Computed values

When PdAuSn6 (R-3, no. 148) is calculated with DFT-r2SCAN, the density of states within about 0.2 eV of the Fermi energy is 0.405 states/eV per atom.
When PtCu2 (P-3m1, no. 164) is calculated with PET-OMat-S (machine-learned potential), the E_f is -0.11 eV per atom.